{"compound": "antipolar orthorhombic (Pbca) ZrO2 with Al on 12.5% of the cation sites and compensating vacancies on 3.12% of the O sites", "system": "clamped to the polar phase's (001) plane at +2% biaxial strain, in its own lowest orientation, one quasi-random Zr28Al4O62 cell", "method": "r2SCAN", "remark": "not checked against measurements", "shortest pseudocubic lattice parameter [Å]": 4.941, "intermediate pseudocubic lattice parameter [Å]": 5.138, "length of the longest pseudocubic cell edge [Å]": 5.372}
{"compound": "vitreous Sc2O3", "system": "one Kr atom, min.-energy site, 1 cell, d(center–nearest atom) = 0.98 Å in pristine glass, min. contact d(Kr···O) = 2.66 Å", "method": "r²SCAN on r²SCAN+rVV10 geometries", "remark": "not checked against measurements; a learned potential made the glass; bonds of the glass change", "solution energy (relative to the free gas, negative if bound) [eV]": 3.06}
{"compound": "HfB2", "space_group": "P6/mmm, no. 191", "system": "Nb diffusion via vacancies, substitutional on the Hf site, paired with V_Hf", "method": "optB86b-vdW on r²SCAN geometries", "remark": "not checked against measurements; may not be converged with the cell's size", "Eb(solute–vacancy), with Eb > 0 for attraction [eV]": 0.31}
{"compound": "beta-Si3N4", "space_group": "P63/m", "system": "Al on Si's site next to Si on N's site, on the N site with 3 Si neighbours at a mean 1.73 Å, net spin 1 μB at charge +3 and 0 μB at charge +2, in a metastable form at charge +2", "method": "DD-r²SCAN", "remark": "one charge is never the lowest (negative U)", "offset ΔQ of the potential energy curve minima for charge states +3 and +2 [amu^½ Å]": 1.94, "largest single-atom relaxation between charge states +3 and +2 [Å]": 0.26}
{"compound": "In-Ga-Zn oxide (amorphous, 5:1:6 metal atomic ratio)", "system": "Zn atom (neighbours O at 1.90, 1.94 and 1.99 Å; H at 1.81 Å; nearest metal Zn at 2.88 Å; 1.74 Å from the defect) at an O vacancy holding one H (charge +1; as H on metal; the missing O was bonded to 2 In and 2 Zn; nearest metals Zn at 1.7 Å, In at 2.0 Å, In at 2.6 Å, Zn at 2.8 Å and Zn at 3.0 Å)", "method": "LAK on r²SCAN geometries", "remark": "such values missed their lab check; a learned potential made the glass", "zinc-67 quadrupolar coupling C_Q [MHz]": 25.8, "quadrupolar asymmetry parameter ηQ": 0.22}
{"compound": "gaseous SiMe3(NHSiMe3)", "system": "name: hexamethyldisilazane (HMDS)", "method": "binary-encounter-Bethe (BEB) theory on Hartree-Fock orbitals with an ωB97M-V threshold", "remark": "this method missed its lab check", "maximum total ionisation cross section by electron impact [Å²]": 25.7}
{"compound": "N2O* → NO* + N* on Ru(0001) at a MeCp precoverage of 1.9 nm⁻²", "system": "lateral cell area: 1.59 nm²", "method": "rev-vdW-DF2", "remark": "this method missed its lab check on clean surfaces' barriers", "ETS − EIS, with the adsorbed reactant as initial state [eV]": 0.17, "reverse activation barrier from the separately adsorbed products [eV]": 2.34, "transition-state energy referenced to the vapour-phase reactant [eV]": -1.24}
{"compound": "a shorted capacitor of polar (Pca21) Hf0.5Zr0.5O2 (001) between Ti-ended TiN(111) electrodes", "system": "8 cation planes thick, ordered alloy, rock-salt TiN strained to fit the film, abrupt single-domain model, polarization counted from cubic fluorite, with W in place of all the outermost cations and 1 O added for each outermost cation at its top interface, polarized away from the top interface, at the interface that the polarization points away from", "method": "r²SCAN+rVV10", "remark": "not checked against measurements; the film became distorted at an interface; the film reconstructed here", "interfacial O–Ti contact density (O in the film, Ti in the electrode) [per nm²]": 30.3, "minimum O(film)–Ti(electrode) interatomic distance d_min [Å]": 1.91, "interatomic distance averaged over O(film)···Ti(electrode) contacts [Å]": 2.07, "interfacial W–Ti contact density (W in the film, Ti in the electrode) [per nm²]": 25.2, "minimum W(film)–Ti(electrode) interatomic distance d_min [Å]": 2.57, "interatomic distance averaged over W(film)···Ti(electrode) contacts [Å]": 3.21}
{"compound": "amorphous In-Ga oxide (In:Ga = 1:5)", "system": "O atom (bonded to 1 In and 2 Ga; 2.74 Å from the defect) at interstitial H (charge +1; as a hydroxyl; nearest metals Ga at 2.4 Å, Ga at 2.5 Å, Ga at 2.6 Å, Ga at 2.8 Å and Ga at 3.1 Å)", "method": "r2SCAN", "remark": "not checked against measurements; a learned potential made the glass; includes a lasting rearrangement of the glass; without the cell's charged background, about 0.2 eV higher per unit of positive charge; with the core hole its sign may differ", "initial-state O 1s binding energy relative to the average for oxygen in the defect-free film [eV]": -0.27, "initial-state contribution to the O 1s binding energy shift, referenced to the same atom with no defect present [eV]": 0.01}
{"compound": "substitutional aluminum on the silicon site in the vicinity of the polar-face 4H-SiC/SiO2 interface", "system": "5.9 Å from interface 1 toward the 4H-SiC bulk, Si face (0001) of 4H-SiC in contact with SiO2, C-coordinated site, CN = 4", "method": "r2SCAN", "remark": "one site in one model; the same calculation in HSE06 missed its lab check", "0/-1 CTL referenced to the 4H-SiC VBM [eV]": 0.28}
{"compound": "monoclinic HfO2", "system": "Sr–Sn complex (Sr_Hf–Sn_Hf), charge -1, spin 1/2, about C1 symmetry, nucleus: Sr with 7 O at 2.27 to 2.52 Å, part of the defect, 4.45 Å from the atom with the most spin", "method": "HSE06", "remark": "this charge is never the stable one; the isotropic part lacks core polarization", "⁸⁷Sr Fermi contact constant a [MHz]": -11.7, "dipolar hyperfine coupling constant T of ⁸⁷Sr (A∥ = a_iso + 2T) [MHz]": -3.47}
{"compound": "amorphous In-Ga-Zn oxide (In:Ga:Zn = 1:3:2)", "system": "Ga atom (bonded to 4 O; 3.64 Å from the defect) at interstitial H (charge -1; as a hydroxyl; nearest metals Ga at 2.5 Å, Zn at 2.5 Å, Zn at 2.6 Å, Ga at 2.7 Å and In at 2.9 Å)", "method": "r2SCAN", "remark": "not checked against measurements; a learned potential made the glass; metals trap two of the electrons, and in HSE06 such forms are almost never as stable as charge +1; includes a lasting rearrangement of the glass; without the cell's charged background, about 0.2 eV higher per unit of positive charge; with the core hole its sign may differ", "initial-state Ga 1s binding energy relative to the average for gallium in the defect-free film [eV]": 0.26, "initial-state contribution to the Ga 1s binding energy shift, referenced to the same atom with no defect present [eV]": 0.19}
{"compound": "gaseous ZnHBr", "system": "name: bromohydridozinc", "method": "G0W0@ωB97X-D3(BJ)//ωB97X-D3(BJ)", "ionisation energy of occupied level 1, counted from the highest, degenerate levels grouped [eV]": 10.8}
{"compound": "α-cristobalite SiO2(101) with a single-silanol density of 4.9 nm⁻²", "system": "band of the Si-O stretch of OH bonded to Si (mixed with the bend of OH bonded to Si; motion of the slab's own bonds; 8 modes per cell) at the reacting site before the step O-H* + HfCl4 → O-HfCl3* + HCl, A_cell = 1.6 nm²", "method": "r²SCAN+rVV10", "average interatomic distance in the bonds that stretch [Å]": 1.630, "Cartesian harmonic force constant k coupling the two atoms along their bond [eV/Å²]": 26.3, "share of the assigned vibration in the band [%]": 52}
{"compound": "Ti at the Σ9 (221)[1-10] symmetric tilt grain boundary in fcc Ir", "system": "one solute atom per 0.89 nm²", "method": "r2SCAN", "remark": "this method missed its lab check", "segregation energy at the most stable site, relative to a substitutional site in bulk Ir (negative = favorable segregation) [eV]": -0.23}
{"compound": "ZrSiO4", "space_group": "I41/amd", "system": "Al on Si's site next to F on O's site, charge -1, spin 1/2, about Cs symmetry, nucleus: O with 1 Si at 1.61 Å and 2 Zr at 2.16 to 2.19 Å, 2.16 Å from the atom with the most spin", "method": "r²SCAN on HSE06 geometries", "remark": "the sign means little, as η is near 1", "¹⁷O quadrupolar coupling constant CQ [MHz]": -2.59}
{"compound": "ZnInGaO4", "space_group": "R3m, no. 160", "system": "Ag substituting for Ga (Ag_Ga), ordered model, charge q = 0, n_def = 1×10²⁰ cm⁻³", "method": "HSE06 (partly with r²SCAN force constants) + T-matrix and Boltzmann transport", "remark": "the same calculation in r2SCAN missed its lab check; the real, disordered material conducts heat much less well", "⟨τph-def⁻¹⟩ at 0.5 THz (IFC perturbation only) [ns⁻¹]": 0.018, "⟨τph-def⁻¹⟩ at 1 THz (IFC perturbation only) [ns⁻¹]": 0.27, "⟨τph-def⁻¹⟩ at 1.5 THz (IFC perturbation only) [ns⁻¹]": 1.4, "⟨τph-def⁻¹⟩ at 2 THz (IFC perturbation only) [ns⁻¹]": 7.8, "⟨τph-def⁻¹⟩ at 3 THz (IFC perturbation only) [ns⁻¹]": 57, "⟨τph-def⁻¹⟩ at 4 THz (IFC perturbation only) [ns⁻¹]": 50}
{"compound": "baddeleyite (ZrO2)", "system": "Hf–F complex (Hf_Zr–F_O), charge 0, spin 1/2, on the O site with 3 Zr at a mean 2.09 Å, about C1 symmetry, nucleus: Zr with 6 O at 2.12 to 2.26 Å and 1 F at 2.23 Å, with the most spin", "method": "r²SCAN on HSE06 geometries", "Voronoi atomic spin population ρ [electrons]": 0.341}
{"compound": "MgZnO2:Ce (Pmc2₁, No. 26) with Ce substituting for 3.12% of the Mg (6.6×10²⁰ cm⁻³)", "system": "chemically ordered alloy, periodic neutral impurities, r2SCAN lattice of the undoped host, spin-orbit coupling neglected", "method": "LAK on r²SCAN geometries", "remark": "the same calculation in HSE06 missed its lab check", "Burstein–Moss shift ΔEBM (undoped host, rigid bands, same electron concentration) [eV]": 0.746, "m*_opt (undoped host, rigid bands, same electron concentration) [m₀]": 0.441, "unscreened plasma energy of the undoped host in the rigid-band approximation at the same electron concentration [eV]": 1.44}
{"compound": "[1-10]-axis Σ11 (332) symmetric tilt CSL boundary with tin solute atoms in body-centred cubic molybdenum", "system": "areal solute density 1.07 atoms/nm²", "method": "PBEsol", "remark": "the same calculation in r2SCAN missed its lab check", "min. E_seg, E(most stable segregation site) − E(most stable site in bulk Mo) [eV]": -0.76}
{"compound": "(001)-oriented polar orthorhombic Hf0.5Zr0.5O2 (space group Pca2_1) between short-circuited (110)-oriented tungsten electrodes", "system": "8 cation planes thick, ordered alloy, bcc W strained to fit the film, abrupt single-domain model, polarization counted from cubic fluorite, with Ti in place of the metal of the electrode's first plane at its top interface, at the top electrode", "method": "PBEsol on r²SCAN+rVV10 geometries", "remark": "the same calculation in r2SCAN+rVV10 missed its lab check; a band edge is near the Fermi level in r2SCAN+rVV10, so carriers may spill into the film; electrons in the film probably pin an interface's barrier; includes any change in the interface's bonding", "Φn(P away from electrode) − Φn(P toward electrode) [eV]": 0.70}
{"compound": "O_i point defect near the interface of a-HfO2 on a-InGa3Zn2O8", "system": "depth 0.1 Å in amorphous HfO2 measured from interface 2, bonds to 1 In and 2 O in the +2 charge state and to 2 Ga, 1 In and 1 Zn in the -2 state", "method": "TASK", "remark": "one site in one model; the defect moves or rebonds away from this site; its depth differs with its charge; the same calculation in HSE06 missed its lab check", "U_eff (q = +1) [eV]": 0.60, "U_eff (q = 0) [eV]": 2.04}
{"compound": "a-In-Ga-O (cation ratio In:Ga = 2:1)", "system": "O atom (bonded to 4 In; 3.28 Å from the defect) at an O vacancy (charge +2; the missing O was bonded to 2 In and 1 Ga; nearest metals Ga at 2.0 Å, In at 2.2 Å, In at 2.6 Å, In at 3.0 Å and Ga at 3.4 Å)", "method": "HSE06 on r²SCAN geometries", "remark": "such values missed their lab check; a learned potential made the glass", "C_Q (e²qQ/h) of ¹⁷O [MHz]": 2.22}
{"compound": "clean Cu(111)", "system": "Br atom (bonded to 3 Cu of the surface) of reacted SiH2Br2 (split into BrH2Si (on Cu) and Br (on Cu)), at a coverage of 1.14/nm²", "method": "r²SCAN on r²SCAN+rVV10 geometries", "remark": "other products may be lower", "Bader effective charge of bromine in the ground state [e]": -0.45, "QTAIM charge of Br in the presence of the core hole, including the hole's charge [e]": 0.02, "screening electrons gained by the adsorbate with the core hole (Bader count, which overstates charge transfer)": 0.59}